Computed values

DFT-r2SCAN predicts that Ti2Cu4Al [R-3m] has a volume per atom of 13 Å^3/atom.
DFT-PBE predicts that TbHf2B6 [P6/mmm] has a compression modulus of 219 GPa.
DFT-r2SCAN gives SrZnGa [P63/mmc] a lowest optical phonon frequency ω_opt(Γ) of 74 cm⁻¹ and a highest Γ-point phonon frequency without LO–TO splitting of 179 cm⁻¹.
AFQMC on cohesion (against r²SCAN) gives CsTlCu2Se2 [P4mm] a cohesive energy correction ΔE_coh from AFQMC of 0.01 eV/atom.
HSEsol predicts that RbTl2I3 [I4/mmm] has a theoretical direct band gap of 3.04 eV, a density of 5.55 g/cc and a formation energy ΔEcp relative to the most competing phases of 5 meV atom⁻¹.
DFT-r2SCAN predicts that Na3Rh4Ge4 [I-43m] has a theoretical energy gap of 0.0 eV.
DFT-r2SCAN predicts that BeO [Cmc21] has a formation enthalpy of -3.0 eV/atom. In experiments on BeO (P63mc), the formation enthalpy is -611 kJ/mol (298 K).
PET-MAD, by classical dynamics at 300 K predicts that Hf3Ti2Si3 [P63/mcm] (temperature: 1200) has a linear expansion coefficient α at 300 K from uMLIP molecular dynamics of 8.1 ×10⁻⁶ K⁻¹.
optB86b-vdW predicts that AgTiTe2 [P-3m1] has a formation enthalpy of -0.4 eV/atom.
r²SCAN+U predicts that Co2O3 [Pm] has a volume per atom of 10 Å^3/atom.
DFT-r2SCAN gives Li2RhPb [P4/nmm] a formation enthalpy of -0.3 eV/atom.
DFT-r2SCAN gives Np3Ir2Ga9 [Imm2] a magnetic moment of 0.0 Bohr magnetons per atom.
DFT-r2SCAN predicts that Tl2W6Te3S3 [P-62m] has a formation enthalpy of -0.3 eV/atom.
DFT-r2SCAN gives Ti3Fe3Si2B [P-62m] a formation enthalpy of -0.6 eV/atom.
DFT-PBE predicts that NaInF4 [I41/amd] (compare: structure) has a DFT-PBE atomic volume of 12.67 Å^3/atom and a PBE formation energy of -2.565 eV/atom.
DFT-PBE gives CoCr2O5 [C2/c] a volume per atom of 10 Å^3/atom.
r²SCAN+D4 predicts that GaSbO3 [R-3] has a magnetic moment of 0.0 Bohr magnetons per atom.
a fit to the RPA's screening (on r²SCAN's bands) predicts that As4OS3·H2O [P1] has an inverse range of the dielectric screening of 1.20 Å⁻¹.
DFT-r2SCAN predicts that RbLaFe4As4 [P4/mmm] has a theoretical energy gap of 0.0 eV.
r²SCAN+D4 predicts that B3N3Cl6 [R3] has a formation enthalpy of -0.7 eV/atom.
DFT-HSE06 predicts that LiDyO2 [P21/c] has a formation enthalpy of -3.0 eV/atom.
r²SCAN+rVV10 predicts that HgBO2 [C2/c] has a magnetic moment of 0.0 Bohr magnetons per atom.
r²SCAN+U predicts that K2MgCrF6 [I4/mmm] has a theoretical direct band gap of 2.24 eV.
r²SCAN+rVV10 gives RbLiHgCl4 [I-4] a density of 3.55 g/cc and a cohesive energy Ec of 2.80 eV/atom.
DFT-HSE06 predicts that Lu7Te8I5 [Cm] has a theoretical direct band gap of 1.77 eV.
DFT-HSE06 gives Cs2LiBiF6 [Fm-3m] a theoretical energy gap of 6.3 eV.
DFT-r2SCAN gives Li3NiGa2 [P-3m1] a density of 4.57 g/cc, a cohesive energy Ec of 2.84 eV/atom and a density of states at the Fermi level of 0.31 per eV per atom.
DFT-r2SCAN gives LuNiSi [P-62m] a formation enthalpy of -0.8 eV/atom.
DFT-r2SCAN gives BaMn4SiP2 [P4/mmm] a magnetic moment of 0.0 Bohr magnetons per atom.
DFT-PBE gives NaCuZnTe2 [P3m1] a volume per atom of 27 Å^3/atom.
r²SCAN+U gives MnCrO3(OH) [Pc] a maximum local magnetic moment of 2.59 μ_B, a saturation magnetization of 0.00 T and an E(lowest non-FM order) − E(FM) of -7 meV per magnetic atom.
DFT-r2SCAN gives Cs3Li5Ge2 [P-3m1] a density of 2.66 g/cc, a formation energy ΔEcp relative to the most competing phases of 135 meV atom⁻¹, a cohesive energy Ec of 1.91 eV/atom and a density of states at the Fermi level of 0.76 per eV per atom.